Calculations on CdTe/Cd0.3125Mg0.6875Te on CdTe(001) with HSE06 with spin–orbit coupling yield an electron barrier from the first layer into the second of 0.618 eV, a hole barrier from the first layer into the second of 0.429 eV, a computed first layer's gap of 1.27 eV and a computed second layer's gap of 2.31 eV.

Calculations on HfY on amorphous ZrO2 with r2SCAN with HSE06 band edges (remark: a learned potential made the glass; doubtful) yield a hole barrier of 4.27 eV.

Calculations on TlSe(100)/GaAs(111)B with r2SCAN+rVV10 yield a work of separation of 0.839 J/m², a shortest distance across of 2.34 Å and an interface dipole of 0.384 eV.

With r2SCAN+rVV10 with HSE06 band edges, we obtain for P-4m2 HgCdTe2(100) [zincblende (110)] on I-42d CuInSe2(110) a valence offset (film less substrate) of -0.0188 eV and a conduction offset (film less substrate) of -0.328 eV.

With r2SCAN+rVV10, we obtain for RbTbS2(10-11)/Si(100) a work of separation of 1.00 J/m², a shortest distance across of 2.21 Å and an interface dipole of -2.34 eV.

With r2SCAN+rVV10 with HSE06 band edges, we obtain for an YbPd(110) contact on Ge(110) (remark: this method failed a lab check: a barrier's change between two metals on one substrate) an electron barrier of 0.702 eV and a hole barrier of -0.0311 eV.

Calculations on BAs(111)B on BeS(111)A, fit 4 with r2SCAN+rVV10 with HSE06 band edges yield a valence offset (film less substrate) of 2.02 eV and a conduction offset (film less substrate) of -0.308 eV.

With r2SCAN+rVV10, we obtain for TeO2(101)/LaOCl(001) a work of separation of 0.268 J/m², a shortest distance across of 3.11 Å and an interface dipole of -0.210 eV.

With r2SCAN+rVV10, we obtain for Ba2ZrO4(001)/TiPtSn(110) a work of separation of 1.47 J/m², a shortest distance across of 1.87 Å and an interface dipole of -4.07 eV.

With r2SCAN+rVV10 with HSE06 band edges, we obtain for KNdS2(0001) on TbPO4(100) (remark: 4f levels left out) a valence offset (film less substrate) of 5.90 eV and a conduction offset (film less substrate) of 1.07 eV.

With r2SCAN+rVV10, we obtain for cubic NbN(100)/rhombohedral GeTe(11-20) a shortest distance across of 2.13 Å and an interface dipole of -1.60 eV.

With HSE06 with spin–orbit coupling, we obtain for Hg0.25Zn0.4375Cd0.3125Se/Hg0.5625Mg0.4375S on Zn0.6875Cd0.3125Se(110) an electron barrier from the first layer into the second of -0.0707 eV, a hole barrier from the first layer into the second of 0.697 eV, a computed first layer's gap of 1.17 eV and a computed second layer's gap of 1.80 eV.

With r2SCAN+rVV10, we obtain for Pb(111) on CaZrO3(001) (orthorhombic perovskite type) a spacing of 2.48 Å.

Calculations on a Pt2Ge(10-10) contact on cubic ZrO2(110) with r2SCAN+rVV10 with HSE06 band edges (remark: this method failed a lab check: a barrier's change between two metals on one substrate) yield an electron barrier of 2.44 eV and a hole barrier of 2.55 eV.

With r2SCAN+rVV10, we obtain for MgGeP2(001)/CaTe(100) a work of separation of 0.518 J/m², a shortest distance across of 2.54 Å and an interface dipole of 1.16 eV.

With r2SCAN+rVV10, we obtain for cubic GaN(110)/Ba2PbO4(110), fit 2 a work of separation of 1.27 J/m², a shortest distance across of 1.88 Å and an interface dipole of 1.60 eV.

With DFT (r2SCAN), we obtain for IrSi on top of InAlAs2(001) an interface energy of 1.31 J/m².

Calculations on an Ag2F(10-10) contact on MgMoN2(10-12) with r2SCAN+rVV10 with HSE06 band edges (remark: this method failed a lab check: a barrier's change between two metals on one substrate) yield an electron barrier of 1.29 eV and a hole barrier of -0.0157 eV.

With DFT (r2SCAN), we obtain for Na on top of In2AsP(001) an interface energy of -0.686 J/m².

Calculations on Li(110)/Sc5Ge3(10-10) with r2SCAN+rVV10 yield a work of separation of 1.70 J/m², a shortest distance across of 2.58 Å and a contact potential of -1.33 eV.

With r2SCAN+rVV10, we obtain for rhombohedral ZnGaPS [R3m] an energy of formation of -0.72 eV/atom.

Calculations on cubic TaN(100)/Ru(10-10) with r2SCAN+rVV10 yield a work of separation of 4.19 J/m², a shortest distance across of 2.35 Å and a contact potential of -1.86 eV.

With HSE06 with r2SCAN's spin-orbit shift, we obtain for PtTe2 on MoTe2 a computed lower sheet's gap of 1.37 eV and a computed upper sheet's gap of 0.646 eV.

Calculations on CdP2(100)/CuGaSe2(103) with r2SCAN+rVV10 yield a work of separation of 0.668 J/m², a shortest distance across of 2.20 Å and an interface dipole of -0.559 eV.